1. a shorted capacitor of polar (Pca21) Hf0.5Zr0.5O2 (001) between RuAl(110) electrodes, 8 cation planes thick, ordered alloy, CsCl-type RuAl strained to fit the film, abrupt single-domain model, polarization counted from cubic fluorite, polarized from bottom to top, with one O moved from the film's outermost layer into the electrode at the top interface, one per 79 Å², neutral cell: r2SCAN+rVV10 (remark: not checked against measurements) relaxed vacancy–Zr nearest-neighbor distance 2.40 Å, relaxed vacancy–Ru nearest-neighbor distance 2.39 Å, relaxed vacancy–O nearest-neighbor distance 2.12 Å, relaxed vacancy–Hf nearest-neighbor distance 2.20 Å, relaxed vacancy–Al nearest-neighbor distance 1.73 Å, distance from the moved O to the nearest Ru (after relaxation) 2.15 Å